First-principles data

formula  space group  system  method  remark  defect formation energy [eV]
Zn5S3Te2  C2  neutral Zn vacancy (site 3 of 3), 40-atom cell, from the pure elements  PBE+D3  doubtful: it includes the strain energy of another functional's geometry  2.45
In2AlN3  Cmc21  neutral In interstitial, 24-atom cell, from the pure elements  DFT (PBE)  doubtful: it includes the strain energy of another functional's geometry  8.46
HfPtSe4  P-3m1, No. 164  neutral Pt-on-Se antisite defect (PtSe) (next to 3 Hf), 24-atom cell, from the pure elements  SevenNet-l3i5 (machine-learned potential)  doubtful: it includes the strain energy of another functional's geometry  2.02
Sb2Se3  Pnma, No. 62  neutral Se-on-Sb antisite defect (SeSb) (6-fold site), 40-atom cell, Se-rich  MACE-MPA-0+D3(BJ) (machine-learned potential)  -  0.47
Mg3HgO4  Cmmm, No. 65  neutral Hg-on-Mg antisite defect (HgMg) (site 1 of 2), 32-atom cell, from the pure elements  SevenNet-0 (machine-learned potential)  -  4.96
In7PAs6  R3, No. 146  neutral In vacancy (VIn) (site 1 of 3), 28-atom cell, from the pure elements  DFT (PBEsol)  -  3.55
Si2CGe  Pmn21  neutral Si-on-C antisite, 32-atom cell, from the pure elements  PET-MAD-S 1.6 (machine-learned potential)  -  0.25
NbW2MoS8  P3m1  neutral Nb-on-W antisite (site 2 of 2), 36-atom cell, from the pure elements  rev-vdW-DF2  doubtful: it includes the strain energy of another functional's geometry  -0.61